Within r²SCAN+rVV10//rev-vdW-DF2, SiH3N(CH3)2 adsorbed on Co/Si-terminated CoSi(100) precovered with 0.6 iPr-dad per nm² (1.56 nm² cell, iPr-dad: 1,4-diisopropyl-1,4-diazabutadiene) (remark: the same calculation in rev-vdW-DF2 missed its lab check on clean surfaces; it may split as it lands; the slab's lower magnetic state isn't used) is found to have a binding energy to the surface (negative if bound) of -2.30 eV.
Within PW6B95-D3(BJ) on a saddle from the learned potential OrbMol-v2, the vapor-phase ligand metathesis of MoOF4 with Zn(C2H5)2 giving MoO(C2H5)F3 and Zn(C2H5)F (remark: not checked against measurements; DFT didn't confirm this saddle) is found to have an electronic energy of the singlet transition state relative to the separated reactants of -13.3 kJ/mol.
An O atom (bonded to 1 H at 0.97 Å and 2 Hf at 2.18 to 2.25 Å; bonded to the added H; 1.1 Å into the amorphous HfO2 from the interface) at an O vacancy with added 2 H (charge +4; 0.3 Å into the amorphous In3GaZn2O8 from the interface) in a stack of bilayer of a-HfO2 on top of a-In3GaZn2O8 was studied in PBEsol ΔSCF on HSE06 geometries (remark: atoms' shifts narrowly missed their lab check; one small model of the interface; includes a wider rearrangement of the stack; the passivant doesn't stay bonded at the defect), where its core-level shift (CLS) of O 1s from its mean binding energy inside the pristine (defect-free) amorphous HfO2 equals 1.70 eV, its oxygen 1s chemical shift excluding final-state screening, referred to the average photoemission line inside the amorphous HfO2 film without the defect equals 1.16 eV and its O 1s CLS, screening part (ref. mean line inside defect-free a-HfO2) equals 0.54 eV.
An O atom (neighbours Ga at 1.95 Å (which has 4 O), In at 2.15 Å (5 O), In at 2.17 Å (6 O), Zn at 2.28 Å (4 O); 2.02 Å from the defect) at an O vacancy holding one H (charge -1; as H on metal; the missing O was bonded to 1 In and 2 Zn; nearest metals Zn at 1.8 Å, Zn at 2.0 Å, In at 2.1 Å, In at 3.3 Å and Ga at 3.4 Å) in amorphous oxide with a metal composition of In:Ga:Zn = 3:1:2 was studied in r²SCAN (remark: such values missed their lab check; a learned potential made the glass; it may ionize in a larger cell; metals trap two of the electrons, and in HSE06 such forms are almost never as stable as charge +1), where its C_Q(¹⁷O) equals 2.50 MHz and its electric field gradient asymmetry parameter equals 0.63.